First-principles data

According to LDA, Ga on the Zn site (Ga_Zn) (site 3 of 3) in CdHg2Zn3Te6 [P3m1] (1 in every 9 substituted) has a calculated E_LUMO − E_HOMO of 0.000 eV.
According to PBE, Ga substituting for Ge (site 3 of 4) in GeSi2 [P3m1] (6.25% Ga) has a calculated E_LUMO − E_HOMO of 0.000 eV and a calculated maximum bandgap in the neighbourhood of the Fermi energy of 0.253 eV.
According to LDA, AgBiAsI [R3m] (remark: doubtful) has a calculated E_LUMO − E_HOMO of 0.000 eV.
At the rev-vdW-DF2 level, a neutral Ge-on-Se antisite (Ge_Se) (next to 3 Ge) in GeSb2Se4 [R3m] (28-atom host supercell) shows a calculated E_LUMO − E_HOMO of 0.000 eV.
At the PBEsol level, a neutral vacancy on the In sublattice (V_In) in Cu3In2AlO6 [C2/m] (36-atom host supercell) shows a calculated E_LUMO − E_HOMO of 0.000 eV.
At the LDA level, a neutral Cu interstitial defect (Cu_i) in MgCdZn4O6 [R3] (24-atom host supercell) shows a calculated E_LUMO − E_HOMO of 0.000 eV.
At the LDA level, Cd on the Ga site (Cd_Ga) (site 1 of 3) in Ga3Al2As4Sb [Cm] (1 in every 9 substituted) shows a calculated E_LUMO − E_HOMO of 0.000 eV.
According to revPBE+D3(BJ), a neutral As-on-Na antisite (As_Na) in NaZnAs [P4/nmm] (24-atom host supercell) has a calculated E_LUMO − E_HOMO of 0.000 eV.
At the PBEsol level, Lu on the Ca site (Lu_Ca) in CaMgZn4As4 [P2/m] (1 in every 4 substituted) shows a calculated E_LUMO − E_HOMO of 0.000 eV.
At the r2SCAN level, SrHfCu10 [P6/mmm] shows a calculated E_LUMO − E_HOMO of 0.000 eV.
At the PBEsol+U level, a neutral vanadium-on-Hf antisite in HfVO4 [Pmn21] (24-atom host supercell) shows a calculated E_LUMO − E_HOMO of 0.662 eV.
At the HSE06 level, a neutral Mn self-interstitial (Mn_i) in Mg3MnTe4 [P-4m2] (32-atom host supercell) shows a calculated E_LUMO − E_HOMO of 1.050 eV, a cell spin magnetic moment of 5 Bohr magnetons and a largest local magnetic moment (spin contribution) of 4.367 Bohr magnetons.
According to optB88-vdW, Sb on the Sn site (Sb_Sn) in TiSn2Se6 [P-3m1] (1 in every 8 substituted) (remark: doubtful: the moment doesn't fit the electron count, so bands are partly filled on this k-mesh) has a calculated E_LUMO − E_HOMO of 0.000 eV.
According to PBE, Br substituting for S (4-fold site) in a sheet of CaBiS2F (25% Br) has a calculated E_LUMO − E_HOMO of 0.000 eV.
According to GFN1-xTB (tight binding), N on the Ge site (N_Ge) (next to 4 Ge) in Si3Ge5 [P-43m] (1 in every 20 substituted) has a calculated E_LUMO − E_HOMO of 0.000 eV.
At the revPBE+D3(BJ) level, Pb on the In site (Pb_In) (next to 2 As and 2 P) in In4PAs3 [Amm2] (12.5% Pb-doped) shows a calculated E_LUMO − E_HOMO of 0.000 eV.